Calculated properties

Compound, Case, Theory, Remark, Result
amorphous In-Ga-Zn oxide (In:Ga:Zn = 5:1:6), "Zn atom (bonded to 5 O at 1.98 to 2.47 Å), defect-free, quenched sample 6", LAK on r2SCAN geometries, such values missed their lab check; a learned potential made the glass, zinc-67 quadrupolar coupling C_Q -23.2 MHz
hydrolytic Si–O bond cleavage in the gallium silicate cluster SiF3-OGa(OH)2(H2O) with aqueous H3O⁺ as the acid, "associative pathway, 3 additional explicit waters, etchant concentration 1 mol/L", ωB97M-V/SMD//B3LYP-D4, "this method missed its lab check; the change with temperature is unreliable; the metal has fewer neighbors than in many solids, so may react far more easily than its film; the metal may hold too few waters; forms with a further bridge, which can be much lower, were left out", maximum Gibbs energy rise from the reactants or any minimum to a later transition state at 80 °C 34.7 kJ/mol; log10 of the per-bond transition state theory rate in s⁻¹ at 80 °C in 1 M etchant 7.7; maximum Gibbs energy rise from the reactants or any minimum to a later transition state at 160 °C 48.3 kJ/mol; log10 of the per-bond transition state theory rate in s⁻¹ at 160 °C in 1 M etchant 7.1